## reaction Ni(iPr-amd)2* → Ni(iPr-amd)* + iPr-amd* on Al/Ni-terminated NiAl(110) precovered with 12.2 Al per nm², 1.64 nm² cell, iPr-amd: N,N'-diisopropylacetamidinate
r2SCAN+rVV10//rev-vdW-DF2 results
remark: the same calculation in rev-vdW-DF2 missed its lab check on clean surfaces' barriers; the saddle has no imaginary mode on a rigid slab; the surface itself rearranges
transition-state energy relative to the gas-phase reactant: -3.09 eV

## conversion of surface-bound CH3CH(CH3)OH to surface-bound CH3CH(CH2)OH and one H adatom on Ir(111) with acac preadsorbed at an areal density of 3.1 nm⁻², 1.61 nm² cell, acac: acetylacetonate
RPBE//rev-vdW-DF2 results
remark: the layer has a lower arrangement that the search missed; the layer rearranges into a higher form than its reference, and a lower one may exist; the search may have missed a lower arrangement of the layer
transition-state energy relative to the gas-phase reactant: 2.84 eV

## HCOOH* → CHOH* + O* on Mo(110) already carrying 1.7 × 10¹⁴ C6H6/cm², 1.75 nm² cell
rev-vdW-DF2 results
remark: this method missed its lab check on clean surfaces' barriers; the barrier may be too high, as the path starts above the reactants' lowest state; any barrier to entering the layer is left out
transition-state energy relative to the gas-phase reactant: -1.23 eV

## H transfer to the surface (AlH(CH3)2* → Al(CH3)2* + H*) on the Al-terminated Al3Ti(110) slab with a preadsorbed I layer of 6.4 atoms nm⁻², 1.4 nm² cell
r2SCAN+rVV10//rev-vdW-DF2 results
remark: the same calculation in rev-vdW-DF2 missed its lab check on clean surfaces' barriers; the layer has a lower arrangement that the search missed; the barrier may be far too high, as the path may not begin at the reactant's lowest pose; counts from the reactant's rearranged layer; the top may be too high, as its layer is in a higher form than the reactant's; any barrier to entering the layer is left out
transition-state energy relative to the gas-phase reactant: -0.83 eV